According to HSE06, neutral Sn$_{Ir}$ (5-fold site) in Sn$_2$Ir$_2$Ca (P4/nmm, No. 129) (30-atom cell, from the pure elements) (remark: doubtful: it includes the strain energy of another functional's geometry) has an E$_f$ of 1.4 eV.
According to HSE06, the (100) surface of SrPd2Si2 (I4/mmm) (4.3 Å film) has a work function Φ of 3.5 eV.
According to HSE06, wurtzite lithium bromide(10$\bar{1}$0) surface (P6$_3$mc, No. 186) (7.2 Å film) has a calculated band-gap energy of 6.1 eV. In experiments on bulk LiBr (rock salt, Fm-3m), the band gap is 7.6 eV (mostly low-temperature values).
At the LDA level, the (100) surface of Ag8Ge (I4/mmm) (17.2 Å film) shows a work function Φ of 4.6 eV.
At the HSE06 level, neutral V$_{Mo}$ (site 1 of 4) in molybdenum(VI) oxide (P1, No. 1) (32-atom cell) shows a calculated width of the largest electronic gap close to E$_F$ of 2.238 eV and a calculated energy separation between the highest filled and lowest empty states of 2.238 eV. In experiments on undoped MoO3 (Pnma), the optical gap is 3.05 eV (direct edge, optical spectra).
According to LDA, Sc$_2$NO (C2/c, No. 15) has a near-Fermi-level density of states (DOS, window half-width ≈ 0.4 eV) of 0.263 states/eV per atom.
At the r2SCAN level, Ba4Ca3MgGe4 (Pm) shows an electron band mass of 0.31 m₀.
At the r2SCAN level, CuYC (P4$_2$/mmc, No. 131) shows a near-Fermi-level density of states (DOS, window half-width ≈ 0.4 eV) of 0.304 states/eV per atom.
According to HSE06, InZr$_2$Mg (I4/mmm, No. 139) has a near-Fermi-level density of states (DOS, window half-width ≈ 0.2 eV) of 0.724 states/eV per atom and a Fermi velocity averaged over the Fermi surface of 4.675 10⁵ m/s.
At the optPBE-vdW level, AlInCu$_2$Te$_4$ (I$\bar{4}$2m, No. 121) (remark: doubtful: it includes the strain energy of another functional's geometry) shows an E$_{form}$ of -0.3 eV per atom.
According to optB88-vdW, Cd$_{Tl}$ (6-fold site) in Tl$_5$Nb$_2$S$_4$Br$_9$ (C2/m, No. 12) (1 in 10) has a calculated width of the largest electronic gap close to E$_F$ of 1.533 eV and a calculated energy separation between the highest filled and lowest empty states of 0.000 eV.
At the SevenNet-0 (machine-learned potential) level, Sn$_4$AuCo (R$\bar{3}$m, No. 166) shows an E$_{form}$ of -0.1 eV per atom.
At the r2SCAN level, LuSeO$_3$F(100) surface (P2$_1$/m, No. 11) (8.5 Å film) shows a conduction band minimum below the vacuum level of 3.1 eV.
According to r2SCAN, neutral V$_{Se}$ (site 2 of 3) in Pb$_4$Se$_3$Te (C2/m, No. 12) (32-atom cell) has a calculated width of the largest electronic gap close to E$_F$ of 0.384 eV and a calculated energy separation between the highest filled and lowest empty states of 0.384 eV.
According to PBEsol, Cd$_{Zn}$ in InZnIrBa (R3m, No. 160) (1 in 8) has a ΔE$_{sub}$ of 0.4 eV.
According to N12, W$_{In}$ in hexagonal yttrium indium oxide (P6$_3$cm, No. 185) (1 in 6) (remark: doubtful: it includes the strain energy of another functional's geometry) has a ΔE$_{sub}$ of 1.2 eV.
At the r2SCAN level, Cl$_{At}$ in AgCa$_2$O$_6$At (R3, No. 146) (1 in 4) (remark: doubtful) shows a ΔE$_{sub}$ of 5.3 eV.
At the SevenNet-0 (machine-learned potential) level, Al$_2$Os(100) surface (I4/mmm, No. 139) (9.5 Å film) shows a γ$_{surf}$ of 1.9 J m⁻².
At the TM level, Cu9Co2Sb (P-3m1) (remark: not the ground state; doubtful: it includes the strain energy of another functional's geometry) shows an E$_{form}$ of 0.1 eV per atom.
At the LDA level, Ga$_{Au}$ in AuCo$_3$N (Pm$\bar{3}$m, No. 221) (1 in 8) shows a near-Fermi-level density of states (DOS, window half-width ≈ 0.4 eV) of 1.179 states/eV per atom, a spin polarization around the Fermi energy of -52.75 %, a M$_{tot}$ per cell of 29.18 Bohr magnetons and a largest local spin magnetic moment μ$_{spin}$ of 1.237 Bohr magnetons.
At the HSE06+D3 level, a two-dimensional (2D) nanosheet of SnZrS$_4$ (P2$_1$/m, No. 11) (1 layer) shows a nearest-neighbor distance averaged over all atoms of 2.533 Å, a vertical distance between the top and bottom atoms of 3.103 Å, a lattice parameter a of 3.648 Å and a b-axis length of 12.73 Å.
According to PBEsol, Hg3ZnSe2Te2 (R3m) has an average volume per atom of 30 Å3/atom.
At the PBEsol level, SiC (Cm) shows a shortest interatomic distance of 1.621 Å.
According to LDA, neutral V$_{F}$ (site 1 of 2) in BiRb$_2$CsF$_6$ (R3, No. 146) (40-atom cell, from the pure elements) (remark: doubtful: it includes the strain energy of another functional's geometry) has an E$_f$ of 5.2 eV.